DFT results

r²SCAN gives Ga5GeP3S [C222_1, No. 20] an average volume per atom of 21 Å^3/atom. r²SCAN+rVV10 gives ZnBeSi2O6 [R-3] an average volume per atom of 12 Å^3/atom. r²SCAN gives the Dy-Ta-Os compound DyTaOs2 [Fm-3m, No. 225] an average volume per atom of 17 Å^3/atom. r²SCAN gives hafnium antimonide (Hf3Sb) [I-4, No. 82] an average volume per atom of 22 Å^3/atom. r²SCAN predicts that scandium niobium hydride (ScNb3H8) [Pm-3m, No. 221] has an average volume per atom of 8 Å^3/atom. r²SCAN+rVV10 gives SrAu4 [Cmmm] an average volume per atom of 23 Å^3/atom. r²SCAN gives scandium niobium carbide (ScNb4C5) [I4/mmm, No. 139] an average volume per atom of 11 Å^3/atom. PBE predicts that MgCu2Sn [Fm-3m] has an average volume per atom of 17 Å^3/atom.